ωB97M-V/SMD//B3LYP-D4 gives the aqueous cleavage of the Zn-O bond of Zn(OH)(H2O)2-OGa(OH)2(H2O) (a cluster model of an oxide of In, Ga, Zn or Sn, such as IGZO or ITO) by HF with H3O⁺ (route starting with metal binding of the new group, in 1 M pre-associated etchant with 3 extra explicit solvent waters) (remark: this method missed its lab check; the change with temperature is unreliable; the metal has fewer neighbors than in many solids, so may react far more easily than its film; the metal may hold too few waters; ωB97M-V's barriers on metals are below measured ones; forms with a further bridge, which can be much lower, were left out) a Δ‡G at 80 °C (greatest increase from the reactants or any preceding local minimum) of 32.5 kJ mol⁻¹ and a log10 of the pseudo-first-order Eyring rate constant per bond in s⁻¹ at 80 °C and 1 mol/L preassociated etchant of 8.1.
rev-vdW-DF2 gives C–O bond scission in CO* to give C* + O* on the Mo(321) surface precovered with 9.0 CO/nm² (cell cross-section 1.11 nm^2) (remark: this method missed its lab check on clean surfaces' barriers; the surface itself rearranges; the layer rearranges into a lower form than its reference; the layer has a lower arrangement that the search missed; counts from the reactant's rearranged layer; the search may have missed a lower arrangement of the layer; no saddle was found on the path) an energy of the highest point on the proposed path relative to the adsorbed reactant of 0.00 eV.